Calculated properties

breakup of a free Mg(OAc) molecule into atomic magnesium and OAc⁻ on electron capture by r²SCAN-D4//ωB97X-D3(BJ) (remark: not checked against measurements) -> thermodynamic threshold energy at 0 K 0.71 eV
antipolar Pbca-Hf0.5Zr0.5O2 with 6.25% of the host cations replaced by lanthanum and 6.25% by tantalum, relaxed lattice parameters and positions (zero stress), one Hf14Zr14La2Ta2O64 SQS, no configurational averaging by DFT-PBEsol (remark: not checked against measurements) -> total energy relative to the ferroelectric orthorhombic phase (Pca21) -13.6 meV per formula unit
Si, tin–carbon defect pair (Sn_{Si}–C_{i}), charge 0, Cs symmetry, local vibrational mode: the 2nd highest of 3 by PBEsol at r²SCAN's lattice -> ω_harm (64-site cell, 1 k-point) 852 cm^-1
(010) 180° domain wall in orthorhombic Pca21 HfO2, with the tetragonal pattern reversed and the polar layers shifted by half a cell, at +1% biaxial strain across the polar axis by DFT (r2SCAN) (remark: not checked against measurements; the cell's two walls differ) -> domain wall energy density 371.4 mJ/m²
a-In–Ga–Zn–O with cation ratio In:Ga:Zn = 1:3:2, O atom (bonded to 2 Ga and 1 Zn at 1.83 to 1.96 Å) (the lower in coupling of 2 such), pristine, quenched model 7 by LAK on r²SCAN geometries (remark: such values missed their lab check; a learned potential made the glass) -> electric quadrupole coupling constant C_Q of the O-17 nucleus 4.26 MHz
reaction Ti(CH3CH(CH2)CH3)CpCl2* → TiCpCl2* + CH3CH(CH2)CH3* on Al-terminated Al3Ti(110) by rev-vdW-DF2 (remark: this method puts whole depositions too far uphill) -> energy change of the surface reaction, each species adsorbed on its own -0.80 eV
a-InGaZnO4 (low density, 4.75 g/cc), Zn atom (neighbours O at 1.88 and 1.98 Å; H at 1.69 Å; nearest metal In at 2.66 Å; 1.69 Å from the defect) at an O vacancy holding one H (charge -1; as H on metal; the missing O was bonded to 2 In and 1 Zn; nearest metals Zn at 1.8 Å, In at 2.3 Å, In at 2.3 Å, Ga at 3.2 Å and Ga at 3.7 Å) by LAK on r²SCAN geometries (remark: such values missed their lab check; a learned potential made the glass; metals trap two of the electrons, and in HSE06 such forms are almost never as stable as charge +1) -> ⁶⁷Zn quadrupolar coupling constant C_Q 28.8 MHz, EFG asymmetry parameter η 0.79
amorphous Ga-Zn oxide (Ga:Zn = 1:1), O atom (bonded to 1 Ga and 2 Zn; 3.78 Å from the defect) at an O vacancy (charge +2; the missing O was bonded to 1 Ga and 3 Zn; nearest metals Ga at 2.5 Å, Zn at 2.6 Å, Zn at 2.7 Å, Zn at 2.8 Å and Ga at 3.6 Å) by DFT (r2SCAN) (remark: such values missed their lab check; a learned potential made the glass; includes a lasting rearrangement of the glass) -> electric quadrupole coupling constant C_Q of the O-17 nucleus 5.04 MHz, EFG asymmetry parameter η 0.69
nitrided SiO2 on Si0.75Ge0.25(110) strained to Si, Si atom (bonded to 3 O at 1.60 to 1.62 Å and 1 N at 1.72 Å; 0.9 Å into the amorphous SiO2 from the interface) in a stack by hybrid DFT (HSE06) (remark: one small model of the interface) -> ground-state intrinsic atomic orbital charge q_IAO of Si 1.72 e
O vacancy with added S near the amorphous SiO2/amorphous InGaZnO4 interface, depth in a-InGaZnO4 = 0.8 Å, relative to interface 1 by TASK (remark: one site in one model; shallow levels aren't counted; includes a wider rearrangement of the stack) -> lowest-formation-energy charge state with the Fermi level at the valence band edge of amorphous InGaZnO4 4 e, most stable charge state when E_F lies at the CBM of a-InGaZnO4 0.00 e
gaseous Fe(CO)4(PH3) by ωB97M-V//PBE0-D3(BJ) -> ground-state 2S+1 1
bare TiN(100) versus amorphous SiO2 with 4.1 OH per nm², initial uptake of MoO2Br2 after the inhibitor acetylacetone (enol) (100 Pa; a full layer wherever it stays), precursor at 10 Pa by transition-state theory on optB88-vdW//r²SCAN+rVV10 (no better than guessing on published processes) (remark: r2SCAN+rVV10 missed its lab check on sticking probabilities; first steps on ideal surfaces, not a film's selectivity; one patch of a glass that a learned potential made; the limits are for a further step that takes 1 s or no time; the slab has a lower form; this approach missed its lab check on selectivity; uptake on TiN(100) is rough) -> log₁₀ of uptake rate on TiN(100) over SiO2 (lower limit, 250 °C) -11.2, log₁₀ of uptake rate on TiN(100) over SiO2 (lower limit, 400 °C) -11.6, log₁₀ of uptake rate on TiN(100) over SiO2 (lower limit, 550 °C) -11.9, log10(r_TiN(100)/r_SiO2) upper bound (250 °C) -1.8, log10(r_TiN(100)/r_SiO2) upper bound (400 °C) -1.6, log10(r_TiN(100)/r_SiO2) upper bound (550 °C) -1.5
pair of neutral Ar and Fe atoms in vacuum, lowest electronic state found, classical scattering, repulsive part of the potential, vs. center-of-mass energy by scalar-relativistic LDA (remark: not checked against measurements) -> elastic momentum-transfer cross section Q_m at 100 eV 3.03 Å², elastic momentum-transfer cross section Q_m at 300 eV 1.79 Å², elastic momentum-transfer cross section Q_m at 1000 eV 0.944 Å², elastic momentum-transfer cross section Q_m at 3000 eV 0.446 Å²
pair of neutral Si and Rb atoms in vacuum, lowest electronic state found, head-on collision, vs. center-of-mass energy by scalar-relativistic Hartree-Fock (remark: not checked against measurements) -> closest-approach distance at 1 eV 2.376 Å, closest-approach distance at 3 eV 2.142 Å, closest-approach distance at 10 eV 1.705 Å, closest-approach distance at 30 eV 1.372 Å, closest-approach distance at 100 eV 1.041 Å, closest-approach distance at 300 eV 0.747 Å
atomic Si adsorbed on Ru(0001) precovered with 15.7 Si per nm², 1.02 nm² cell by rev-vdW-DF2 (remark: the layer is metastable) -> total net Bader charge summed over the adsorbate atoms 0.34 e, work function shift upon adsorption -0.16 eV, highest-frequency harmonic mode of the adsorbate 295 cm^-1
a-In–Ga–Zn–O with cation ratio In:Ga:Zn = 1:1:2, O atom (bonded to 1 In, 1 Ga and 2 Zn; 2.77 Å from the defect) at an O vacancy (charge 0; the missing O was bonded to 1 In and 3 Zn; nearest metals In at 1.6 Å, Zn at 1.8 Å, Zn at 2.3 Å, Zn at 2.4 Å and Ga at 3.6 Å) by DFT (r2SCAN) (remark: not checked against measurements; a learned potential made the glass; with the core hole its sign may differ) -> O 1s BE shift (initial state only) vs. mean O BE of the defect-free film 0.49 eV, initial-state oxygen 1s core-electron binding energy minus that of the same atom without the defect 0.35 eV